Simulation summary

H-terminated Si(001)-(2×1), band of the scissor of BH2 bonded to two Ge (one mode per cell) at the reacting site after the step BH3(g) + H* → BH2* + H2(g) (at a surface Ge atom next to Ge), lateral cell size 2.4 nm² by r2SCAN+rVV10 (remark: not checked against measurements; this method's intensities are noisy on Si and Ge, and weak ones by twofold or more; the product may have lower forms) → infrared intensity (per cell, field normal to the surface) 9.3 km/mol